Computed values

Formula; Symmetry; Functional; Remark; Mean distance from the Cr site to its 3 nearest neighbours [Å]
ordered La2Cr2Se0.5S0.5; C2/m; r2SCAN meta-GGA; "not the ground state; doubtful"; 2.271